Calculated properties

Crystal & Symmetry & System & Functional & Surface energy γ [J m-2] \\
\hline
YCoNi & Imma & (001) surface & r2SCAN & 1.62 \\
y-yttrium disilicate & - & (012) surface plane & r2SCAN & 1.22 \\
TiV$_5$ & C2/m & (101) surface plane & r2SCAN & 2.18 \\
Li$_5$TiAs$_3$ & C2/c & (11$\bar{2}$) surface plane & r2SCAN & 0.55 \\
CaPt$_3$Al$_2$ & P6/mmm & (20$\bar{2}$1) surface plane & r2SCAN & 1.48 \\
C$_6$H$_{14}$N$_4$ & C2/c & (20$\bar{1}$) surface plane & r2SCAN+rVV10 & 0.14 \\
CaNi5 & P6/mmm & (11-21) surface & r2SCAN & 1.78 \\
BiInO$_2$ & R$\bar{3}$m & (01$\bar{1}$2) surface plane & r2SCAN+rVV10 & 0.85 \\